First-principles data

* Cd2ZnHg3S3Se3 in Cm: r²SCAN me* 0.05 m0
* strontium metaantimonate (SrSb2O6) in C2/m, No. 12: PBEsol me* 0.39 m0
* Lu2ZrO5 in Cmcm: r²SCAN me* 0.49 m0
* Hg2SrZnO4 in P2/m: r²SCAN me* 0.49 m0
* Ca2SrTe3 in Immm, No. 71: PBEsol (remark: doubtful) me* 0.34 m0
* calcium metatantalate (CaTa2O6) in C2/m, No. 12: PBEsol me* 1.18 m0
* ordered Sc0.4In0.6N in R3m, No. 160: r²SCAN me* 0.18 m0
* Ba4F10Sn in I4/m, No. 87: vdW-DF-cx me* 1.18 m0
* MoO11Ta2W in R3m, No. 160: HSE06 me* 0.71 m0
* ordered Mg0.5Hg0.5Te in Pmn21, No. 31: GLLB-SC me* 0.12 m0
* La2N3OTa in Immm, No. 71: r2SCAN+rVV10 (remark: doubtful) me* 0.30 m0
* nickel(III) phosphate (NiPO4) in I41md, No. 109: WC me* 1.41 m0
* Ge3As2P in C2/m: HSE12s me* 0.37 m0
* Ba2Nb2O8Sr in R-3m, No. 166: PBEsol me* 0.43 m0
* rubidium hexafluorobromate (RbBrF6) in R-3m, No. 166: HSE06 (remark: doubtful: the result may have an error that comes from the set-up or the analysis) me* 4.75 m0
* AtIPb in Cm, No. 8: r²SCAN me* 0.28 m0
* InSbSe3 in Cmc21, No. 36, two-dimensional structure, 1 layer: TM me* 0.27 m0
* Ga2Mg2S2Se3 in P-3m1, No. 164, two-dimensional structure, 1 layer: HISS me* 0.16 m0
* O3SnZr in R-3, No. 148, two-dimensional structure, 1 layer: r2SCAN+rVV10 (remark: doubtful) me* 1.61 m0
* Br4I2Rb2Te in I4/m, No. 87: BEEF-vdW me* 0.61 m0
* Cs2TeO2F4 in C2/m: MS-PBEl me* 0.91 m0
* IrKS2 in P-3m1, No. 164: MS-PBEl me* 0.46 m0
* BaGeN4SnSr in I-4, No. 82: LMBJ me* 0.37 m0
* boron monoselenide (BSe) in Fmm2, No. 42, two-dimensional structure, 1 layer: revTPSS (remark: doubtful) me* 0.26 m0